Calculated properties

As measured, TlBi2 (P6/mmm) has an electron–phonon coupling constant of 1.63 (tunnelling). According to linear response in PBEsol, orthorhombic TlBi2 intermetallic [Cmmm, No. 65] has a λ of 1.10.

According to DD-r²SCANH with spin-orbit coupling, tetragonal Ba2SnBrF5 [P4mm, No. 99] has an energy by which the lowest direct gap exceeds the band gap with the DD-r2SCANH functional of 0.20 eV.

At the r2SCAN level, tetragonal sodium aluminum germanide (NaAlGe) [P4/nmm, No. 129] shows a formation enthalpy of -0.3 eV atom⁻¹.

According to PBE, triclinic Ca2BeSi3N6 [P1, No. 1] has a crystal density of 3.24 g cm⁻³, a formation energy ΔEcp relative to the most competing phases of 1 meV per atom and an atomization energy per atom of 5.61 eV atom⁻¹.

According to r2SCAN, cubic Zr2RuPd intermetallic [Fm-3m, No. 225] has a crystal density of 9.02 g cm⁻³, a formation energy ΔEcp relative to the most competing phases of 86 meV per atom, an atomization energy per atom of 6.06 eV atom⁻¹ and a DOS at EF of 0.83 per eV per atom.

At the r2SCAN level, ZnAu(CN)3 [Aem2] shows an electronic dielectric constant of 2.81, a wavenumber of the lowest optical phonon at the Γ point of -21 cm^-1 and a highest optical phonon frequency for q → 0 including the nonanalytic term of 2285 cm^-1.

At the HSE06 level, GeOF2 [Cc] shows a theoretical direct gap Eg^dir of 5.01 eV.

According to r2SCAN, Y2ScMg2Ga [P4/mmm] has a formation enthalpy of -0.3 eV atom⁻¹.

At the self-consistent phonons (a learned potential corrected by r²SCAN+rVV10, on DFT's structure as the potential relaxed it when warm) level, orthorhombic tin silicide (SnSi4) [Pnma, No. 62] (temperature: 300) shows a lowest static phonon frequency in the supercell at 300 K (SCPH, r2SCAN-corrected potential) of 28 cm^-1, a lowest cell-doubling ω_static (SCPH, 300 K, r2SCAN-corrected MLP) of 28 cm^-1, a static frequency of the lowest Γ-point optical phonon at 300 K from SCPH with an r2SCAN-corrected potential of 48 cm^-1, a degree of anharmonicity at 300 K (SCPH, machine-learned potential corrected to r2SCAN+rVV10) of 0.16, a SCPH atomic volume at 300 K using an r2SCAN-corrected potential of 22.68 Å³ per atom and a vibrational free energy at 300 K from SCPH with an r2SCAN-corrected potential of 18.4 meV per atom.

At the r2SCAN level, Li2SiS3 [Imm2] shows a cell volume per atom of 19 Å³ per atom.

At the r²SCAN+rVV10 level, tetragonal strontium rhodium germanide (SrRhGe) [P4/nmm, No. 129] shows a formation enthalpy of -0.8 eV atom⁻¹.

At the r²SCAN+rVV10, quasi-harmonic to first order level, rhombohedral cesium beryllium phosphide (Cs4BeP2) [R-3m, No. 166] shows a mean linear thermal expansion coefficient at 300 K from r2SCAN of 26.1 ppm/°C and a thermodynamic Gruneisen parameter γth at T = 300 K from the r2SCAN meta-GGA of 1.32.